## TiScMg in P3m1
DFT-HSE06 results
calculated band gap: 0.00 eV

## Al$_4$CdAs$_4$Te in R3m, lattice fixed to that of CdAl$_4$P$_4$Te
LAK results
calculated band gap: 1.01 eV

## Sn$_5$Mg in P$\bar{6}$2m
DFT (LDA) results
calculated band gap: 0.00 eV

## B4PAsSb2 in Amm2, -1.5% biaxial strain in the (010) plane
DFT-r2SCAN results
calculated band gap: 0.61 eV

## LaGa2 in P6/mmm
DFT-PBEsol results
calculated band gap: 0.00 eV
expt.: band gap = 0 eV (a metal, no gap)

## LaNi3Zn2 in P6/mmm
DFT-HSE06 results
calculated band gap: 0.00 eV

## Sr$_2$Ba$_4$Te$_5$S in Cm
DFT-HSE06 results
calculated band gap: 2.33 eV

## SnLiY$_2$ in P4/mmm
DFT-r2SCAN results
calculated band gap: 0.00 eV

## RhRuMnHf in F$\bar{4}$3m
DFT-HSE06 results
calculated band gap: 0.00 eV

## CuRhZrSc in F$\bar{4}$3m, (001) biaxial strain, ε$_∥$ = +2.25%, ε$_⊥$ = 0
HISS results
calculated band gap: 0.00 eV

## NaLi2Nb3O6 in Cm
DFT-r2SCAN results
calculated band gap: 1.85 eV

## YCdAsSe in R3m
DFT (LDA) results
calculated band gap: 0.74 eV

## InSc$_2$Y$_3$N$_6$ in C2/m, uniaxial strain ε = +1.2% along [010]
DFT-HSE06 results
calculated band gap: 1.66 eV

## Zn$_6$S$_2$TeSe$_3$ in P1, uniaxial strain ε = -0.75% along [001]
DFT-HSE06 results
calculated band gap: 2.47 eV

## TiSi$_2$C$_3$ in P3m1, uniaxial strain ε = -3% along [0001]
evGW0@r²SCAN results
calculated band gap: 1.79 eV

## MoTaSi$_3$C$_5$ in R3m
DFT-HSE06 results
calculated band gap: 0.00 eV